First-principles data

formula & symmetry & system & theory & remark & result \\
\hline
PtNiSi2 & P4mm & - & GGA-PBEsol & - & DOS near E_F (about ±0.2 eV) 0.266 states/eV per atom; mean Fermi velocity ⟨v_F⟩ 5.630 10⁵ m/s \\
HgSnAsBi & R3m & P = 2 GPa & optB88-vdW & - & DOS near E_F (about ±0.2 eV) 0.367 states/eV per atom \\
VNaO₂S & P4/mmm & at the lattice parameters of NaTaO₂S & GGA-PBE & doubtful & DOS near E_F (about ±0.2 eV) 0.169 states/eV per atom \\
Ni₂Pd₂GeSi₃ & Pm & - & SCAN & - & DOS near E_F (about ±0.2 eV) 0.280 states/eV per atom \\
Pd2Ni2SiGe3 & Pm & -2% biaxial strain in the (001) plane & r2SCAN+rVV10 & - & DOS near E_F (about ±0.2 eV) 0.331 states/eV per atom \\
ZrTiH2 & Pmmm & +3% uniaxial strain along [010] & RPBE & - & DOS near E_F (about ±0.2 eV) 0.633 states/eV per atom; mean Fermi velocity ⟨v_F⟩ 2.653 10⁵ m/s; energy difference ΔE with respect to the unstrained lattice 3.947 meV/atom; uniaxial stress (+ tensile, − compressive) 3.245 GPa \\
TaWO4 & Cmmm & - & LAK & - & DOS near E_F (about ±0.2 eV) 0.388 states/eV per atom \\
MoTaN₂ & P6₃/mmc & - & GGA-PBE & - & DOS near E_F (about ±0.2 eV) 0.337 states/eV per atom \\
HfTi₂PbO₆ & P4/mmm & - & AM05 & - & DOS near E_F (about ±0.2 eV) 0.297 states/eV per atom \\
LaBiRu2O6 & R32 & at 7.5 GPa & GGA-PBEsol & - & DOS near E_F (about ±0.2 eV) 0.551 states/eV per atom; spin polarization around the Fermi energy -55.26 %; highest spin magnetic moment among all atomic sites 0.724 μB \\
CdMnTe2 & P4/mmm & - & WC & not the ground state & DOS near E_F (about ±0.2 eV) 0.312 states/eV per atom; mean Fermi velocity ⟨v_F⟩ 5.755 10⁵ m/s; spin polarization around the Fermi energy 42.70 %; highest spin magnetic moment among all atomic sites 4.320 μB \\
titanium(III) oxide chloride (TiOCl) & - & free-standing 2D crystal & r²SCAN & - & DOS near E_F (about ±0.2 eV) 0.484 states/eV per atom \\